First-principles data

Zn4Pt3Rh (space group P4/mmm, no. 123) by r²SCAN => shear elastic modulus 58 GPa, modulus of elasticity 159 GPa
TiCd2F6 (space group R-3, no. 148) by r2SCAN+U => shear elastic modulus 8 GPa, modulus of elasticity 19 GPa
IrFe (space group P63/mmc, no. 194) by r²SCAN => shear elastic modulus 120 GPa, modulus of elasticity 312 GPa
CoPd5Te4 (space group C2) by r²SCAN => shear elastic modulus 32 GPa, modulus of elasticity 85 GPa
TcCoO3 (space group R-3, no. 148) by r2SCAN+U => shear elastic modulus 69 GPa, modulus of elasticity 185 GPa
ZnMo2O6 (space group P321) by r²SCAN => shear elastic modulus 95 GPa, modulus of elasticity 248 GPa
MnO2 (space group I41/amd, no. 141) by r2SCAN+U => shear elastic modulus 100 GPa, modulus of elasticity 256 GPa
Be3CoO (space group P-4m2, no. 115) by PBEsol => shear elastic modulus 126 GPa, modulus of elasticity 307 GPa